Calculations on Ge4SnSiN8 in Pm, monoclinic with DFT-PBEsol yield a mean interatomic distance between silicon and its 4 nearest neighbouring atoms of 1.778 Å and a mean interatomic distance between tin and its 4 nearest neighbouring atoms of 1.989 Å.
With DFT-r2SCAN, we obtain for SnSi3O8 in C2 a mean interatomic distance between silicon and its 4 nearest neighbouring atoms of 1.617 Å.
With DFT-PBEsol, we obtain for Ge2SiN4 in Pm, monoclinic a mean interatomic distance between silicon and its 4 nearest neighbouring atoms of 1.755 Å.
With DFT-PBEsol, we obtain for GeHfSiO6 in P2, monoclinic a mean interatomic distance between silicon and its 4 nearest neighbouring atoms of 1.633 Å and a mean interatomic distance between hafnium and its 4 nearest neighbouring atoms of 1.938 Å.
Calculations on ordered Sn0.25Si0.5Ge0.25 in Cm, monoclinic with DFT-PBE yield a mean interatomic distance between silicon and its 4 nearest neighbouring atoms of 2.505 Å and a mean interatomic distance between germanium and its 4 nearest neighbouring atoms of 2.524 Å.
Calculations on La2Pt3AuSn2Si2 in C2, monoclinic with DFT-PBEsol yield a mean interatomic distance between silicon and its 4 nearest neighbouring atoms of 2.590 Å and a mean interatomic distance between tin and its 4 nearest neighbouring atoms of 2.594 Å.
With DFT-PBEsol, we obtain for Mg2SiGeO6 in Cm a mean interatomic distance between silicon and its 4 nearest neighbouring atoms of 1.677 Å.
Calculations on ordered Ge1.5Si1.5N4 in C2, monoclinic with DFT (LDA) yield a mean interatomic distance between silicon and its 4 nearest neighbouring atoms of 1.738 Å.
With DFT-PBEsol, we obtain for Ge3SnSi2N8 in Pm, monoclinic a mean interatomic distance between silicon and its 4 nearest neighbouring atoms of 1.776 Å and a mean interatomic distance between tin and its 4 nearest neighbouring atoms of 1.970 Å.
With DFT-PBEsol, we obtain for ordered Si0.75Ge0.25O2 in C2, monoclinic a mean interatomic distance between silicon and its 4 nearest neighbouring atoms of 1.623 Å and a mean interatomic distance between germanium and its 4 nearest neighbouring atoms of 1.742 Å.
With DFT-PBEsol, we obtain for Sn6Ge8Si5C in Pm, monoclinic a mean interatomic distance between silicon and its 4 nearest neighbouring atoms of 2.522 Å and a mean interatomic distance between carbon and its 4 nearest neighbouring atoms of 2.294 Å.